- V₂O₅ (vanadium oxide) (#62), S_O defect, on the 4c site with fractional coordinates (0.29, 0.25, 0.88): DD-RSH-CAM (remark: further charges may be stable) (4+/0) defect level above the top of the valence band 3.02 eV, (4+/0) defect level below the bottom of the conduction band 1.90 eV
- GaMo₄Se₈ (gallium molybdenum selenide) (#216), V_Se⁰ defect, in the selenium-rich limit, 16e position at fractional coordinates 0.14, 0.14, 0.14: r²SCAN formation energy before relaxation 3.70 eV, change in net magnetic moment 0.0 Bohr magnetons